Ni4PdAl3 (No. 123); WC; density of electronic states g(E) within roughly 0.4 eV on either side of the Fermi level: 0.422 states/eV per atom
ZnSnBi2 (No. 122), Pb on the Sn site, substitution level 1/8; r2SCAN+rVV10; density of electronic states g(E) within roughly 0.4 eV on either side of the Fermi level: 0.122 states/eV per atom
TiPd2 (No. 139), In on the Pd site, substitution level 1/18; GGA-PBEsol; density of electronic states g(E) within roughly 0.4 eV on either side of the Fermi level: 0.592 states/eV per atom
Mg3Y3AgZn2 (P31m), neutral Y vacancy, 27-atom cell; HSE06; density of electronic states g(E) within roughly 0.4 eV on either side of the Fermi level: 0.623 states/eV per atom